DFT results

Within PBEsol on HSE06 geometries, the F-B pair (Fᵢ–B_C) in 4H-silicon carbide (4H polytype, charge -1, spin 1/2, on the quasi-cubic site of C, about Cs symmetry, nucleus: C with 4 Si at 1.88 to 1.90 Å, 3.04 Å from the atom with the most spin, mean of 2 alike) (remark: this charge is never the stable one) is found to have an A_iso(¹³C) of 8.52 MHz, a ¹³C anisotropic hyperfine parameter b (A∥ = a + 2b) of 2.90 MHz and a Voronoi atomic spin population ρ of 0.027 electrons.
Substitutional Zn (Zn_C) in carbon (Fd3̄m) (charge -1, spin 1/2, about C3v symmetry, nucleus: C with 4 C at 1.53 to 1.54 Å, 3.73 Å from the atom with the most spin, mean of 3 alike) was studied in DD-PBE0 on HSE06 geometries, where its A_iso(¹³C) equals 4.65 MHz, its ¹³C anisotropic hyperfine parameter b (A∥ = a + 2b) equals 1.12 MHz and its Voronoi atomic spin population ρ equals 0.007 electrons.